DFT results

With HSE06 hybrid DFT, we obtain for SrGa4O7 (space group C2/c) (ε_[001] = +1.6%, uniaxial) (remark: without LO-TO splitting) a highest Γ-point phonon frequency of 833 cm-1.